Computed values

Q: What does DFT-r2SCAN give for ZrTi₂Bi (space group P4₂/mmc)?
A: The largest atomic moment is 0.91 μB, the magnetisation is 0.00 T, the size of the spin polarisation at Fermi level is 0.00 % and the lead of parallel spins over the best other order is -10 meV per magnetic atom.